{"formula": "thermal ALD of NiSi on Ni/Si-terminated NiSi(010) (axes b < a < c) from NiCp2, then SiH4, then H2", "case": "doses: 10 Pa for 2 s then 100 Pa for 10 s then 100 Pa for 10 s, with 5 s purges", "xc": "a mean-field microkinetic model on rev-vdW-DF2 (worse than guessing on published processes)", "remark": "this model missed its lab check; growth from the precursor alone may be false; the model has no sink for the precursor's carbon, so any that stays limits growth; self-limited growth, off the film's composition", "net Ni gain per ALD cycle at a substrate temperature of 100 °C [atoms/nm²]": 0.21, "net Si gain per ALD cycle at a substrate temperature of 100 °C [atoms/nm²]": 0.42, "net Ni gain per ALD cycle at a substrate temperature of 400 °C [atoms/nm²]": 3.6, "net Si gain per ALD cycle at a substrate temperature of 400 °C [atoms/nm²]": 7.2}
{"formula": "thermal ALD of Ni on Ni(111) from NiCp(NO), then chd", "case": "doses: 10 Pa for 2 s then 100 Pa for 10 s, with 5 s purges, chd: 1,3-cyclohexadiene", "xc": "a mean-field microkinetic model on rev-vdW-DF2 (worse than guessing on published processes)", "remark": "this model missed its lab check; may miss an oxide, with no Hubbard U; the model has no sink for the precursor's carbon, so any that stays limits growth; no growth of Ni; that may be false, as this functional puts deposition too far uphill", "net Ni gain per ALD cycle at a substrate temperature of 200 °C [atoms/nm²]": 0.022}
{"formula": "thermal ALD of NiSi2 on its own Si-terminated (111) surface, Ni(EtCp)2 then SiH3CH3", "case": "doses: 10 Pa for 2 s then 100 Pa for 10 s, with 5 s purges", "xc": "a mean-field microkinetic model on RPBE//rev-vdW-DF2 (worse than guessing on published processes)", "remark": "this model missed its lab check; growth from the precursor alone may be false; the model has no sink for the precursor's carbon, so any that stays limits growth; saturation is unsure, as dense layers rebuild the surface; no growth of NiSi2; that may be false, as this functional puts deposition too far uphill", "net Ni gain per ALD cycle at a substrate temperature of 100 °C [atoms/nm²]": 0.00, "net Si gain per ALD cycle at a substrate temperature of 100 °C [atoms/nm²]": 0.00, "net Ni gain per ALD cycle at a substrate temperature of 200 °C [atoms/nm²]": 0.00, "net Si gain per ALD cycle at a substrate temperature of 200 °C [atoms/nm²]": 0.00, "net Ni gain per ALD cycle at a substrate temperature of 300 °C [atoms/nm²]": 0.00, "net Si gain per ALD cycle at a substrate temperature of 300 °C [atoms/nm²]": 0.00}